| compound | symmetry | case | theory | mean bond length at the Ga site for 4-fold coordination [Å] |
|---|---|---|---|---|
| AlAs2Bi2GaIn2 | Pmm2 | 1/1 SL | DFT-PBEsol | 2.625 |